First-principles data

[PBEsol] lone Al adatom on 1.5% biaxially compressed Rh(111): nearest Rh neighbor distance in the transition-state geometry of the most favorable hop = 2.35 angstrom, z_TS − z_top(clean) for the lowest-barrier hop = 1.90 angstrom, Bader partial charge at the lowest-barrier hop's transition state = 1.14 e, absolute value of the Hirshfeld-projected spin moment on the adatom, easiest-hop TS = 0.00 μ_B